| Formula | Symmetry | Case | Theory | Remark | Relative energy E_rel with respect to the site most favoured by r2SCAN (H with 1 Al and 3 Ti neighbours, no zero-point correction) [eV] |
|---|---|---|---|---|---|
| AlTi2C | P63/mmc, #194 | interstitial H (H(i)), another low-energy site, H with 3 Al and 2 Ti neighbors, 1.76 Å from the nearest ideal Al lattice position | RPBE on rescaled r2SCAN geometries | not checked against measurements | 0.20 |